First-principles data

the reaction Mo(cyclo[CCHCHCHCH])(Cp)* → Mo(Cp)* + cyclo[CCHCHCHCH]* on Mo(111) | r2SCAN+rVV10//rev-vdW-DF2 (remark: the same calculation in rev-vdW-DF2 missed its lab check) | E_a from the adsorbed reactant 0.75 eV
AlH(CH3)2I(ads) → AlH(CH3)2(ads) + I(ads) on Al-terminated θ-phase CuAl2(001) | RPBE//rev-vdW-DF2 | E_a from the adsorbed reactant 0.13 eV
reaction NiCp2* → Ni(Cp)* + (Cp)* on Si-terminated NiSi2(111) | r2SCAN+rVV10//rev-vdW-DF2 (remark: the same calculation in rev-vdW-DF2 missed its lab check; DFT didn't follow the whole path) | E_a from the adsorbed reactant 0.54 eV | TS energy vs. gas-phase reactant -0.48 eV
elementary step cyclo[C(CH2)CHCHCHCH]* → cyclo[C(CH)CHCHCHCH]* + H* on the Rh(111) surface | rev-vdW-DF2 (remark: this method missed its lab check) | E_a from the adsorbed reactant 0.96 eV | TS energy vs. gas-phase reactant -2.73 eV
*AlHI → *AlH + *I over Cu(111) | RPBE//rev-vdW-DF2 (remark: an adsorbate has partly split) | E_a from the adsorbed reactant 0.03 eV
surface reaction AlH(N(CH3)3)(ads) → Al(N(CH3)3)(ads) + H(ads) on Ni(111) | RPBE//rev-vdW-DF2 | E_a from the adsorbed reactant 0.01 eV
the reaction SiH2CH3* → SiHCH3* + H* on Si-terminated NbSi2(10-12) | optB88-vdW//rev-vdW-DF2 (remark: the same calculation in rev-vdW-DF2 missed its lab check; further bonds break past the saddle) | E_a from the adsorbed reactant 0.08 eV
CH2N* → CH2* + N* on the Si/Ti-terminated C54-TiSi2(131) surface (lattice parameters a < b < c) | RPBE//rev-vdW-DF2 | E_a from the adsorbed reactant 1.41 eV
reaction CH3C(CH2)CHC(CH3)CH2O* → dmpd* + O* on Ru(0001), dmpd: 2,4-dimethylpentadienyl | RPBE//rev-vdW-DF2 | E_a from the adsorbed reactant 0.68 eV
H atom transfer from adsorbed Ti(C2H5)(CH3)Cl2 to the Al-terminated Al3Ti(110) surface, leaving Ti(C2H4)(CH3)Cl2* | rev-vdW-DF2 (remark: this method missed its lab check; further bonds break past the saddle) | E_a from the adsorbed reactant 1.07 eV
C-N bond scission in adsorbed CN to give C* + N* on Al/Ni-terminated NiAl(110) | RPBE//rev-vdW-DF2 | E_a from the adsorbed reactant 1.99 eV
elementary step SiBrN(CH3)2* → SiN(CH3)2* + Br* on Si-terminated MoSi2(10-11) (hexagonal phase) | rev-vdW-DF2 (remark: this method missed its lab check) | E_a from the adsorbed reactant 0.50 eV
the reaction Mo(HI)(NH)* → Mo(NH)* + HI* on Mo/N-terminated β-Mo2N(001) | optB88-vdW//rev-vdW-DF2 (remark: the same calculation in rev-vdW-DF2 missed its lab check) | E_a from the adsorbed reactant 0.37 eV
decomposition of chemisorbed or physisorbed BBB to surface-bound B2 and B on Ni/Si-terminated NiSi(111) | RPBE//rev-vdW-DF2 (remark: the surface itself rearranges; the saddle has no imaginary mode on a rigid slab; the barrier may be too low, as DFT didn't follow the whole path) | E_a from the adsorbed reactant 0.77 eV
reaction Ir(MeCp)(chd)* → Ir(chd)* + (MeCp)* on Ir(111) precovered with 1.2 (MeCp) per nm², 1.61 nm² cell, chd: 1,3-cyclohexadiene | optB88-vdW//rev-vdW-DF2 (remark: the same calculation in rev-vdW-DF2 missed its lab check on clean surfaces' barriers; the path may rise further; only an estimate, as no saddle converged) | E_a from the adsorbed reactant 1.16 eV
CH3N* → CH2N* + H* step on the Al-terminated γ-TiAl(110) slab | r2SCAN+rVV10//rev-vdW-DF2 (remark: the same calculation in rev-vdW-DF2 missed its lab check; the slab's lower magnetic state isn't used) | E_a from the adsorbed reactant 1.04 eV
elementary step Ta(HBr)(NH2)(ad) → Ta(NH2)(ad) + HBr(ad) on ε-TaN(10-11) terminated by N atoms | rev-vdW-DF2 (remark: this method missed its lab check) | E_a from the adsorbed reactant 0.48 eV